DFT results

* α-cristobalite SiO2(101) with 4.9 NH2 per nm², etch step (*O)3SiF + HF(g) + HF(g) → (*O)2SiF2 + *OH + HF(g) (HF breaking the Si-O back bond, with a second HF as the proton's relay), 1.63 nm² cell: transition-state theory on HSE06-D3(BJ)//r2SCAN+rVV10 (remark: r2SCAN+rVV10 missed its lab check on barriers; the products lie above the transition state; the surface is metastable, as it has a lower form) log₁₀ of the surface reaction rate constant k (s⁻¹) from the adsorbed state at 25 °C -13.2, log₁₀ of the surface reaction rate constant k (s⁻¹) from the adsorbed state at 250 °C -2.5, log₁₀ of the surface reaction rate constant k (s⁻¹) from the adsorbed state at 600 °C 3.2
* β-Si3N4(0001) with surface Si-H and NH densities of 6.0 and 6.0 nm⁻², etch step (*N)2(*NH)SiH + HF(g) + NH3(g) → (*N)(*NH)SiHF + *NH + NH3(g) (HF breaking the Si-N back bond (to *N), with NH3 as the proton's relay), 1.50 nm² surface cell: transition-state theory on RPBE//r2SCAN+rVV10 (remark: r2SCAN+rVV10 missed its lab check on barriers) log₁₀ of the surface reaction rate constant k (s⁻¹) from the adsorbed state at 25 °C -9.6, log₁₀ of the surface reaction rate constant k (s⁻¹) from the adsorbed state at 250 °C -0.9, log₁₀ of the surface reaction rate constant k (s⁻¹) from the adsorbed state at 600 °C 3.8